DFT results

Compound, Space group, Case, Functional, Theoretical Eg [eV]
ordered Ba0.5Sr0.5Te, "P4/mmm, No. 123", P = 3 GPa, B3PW91, 2.60
SrCaO2, R-3m, -, r2SCANh, 4.71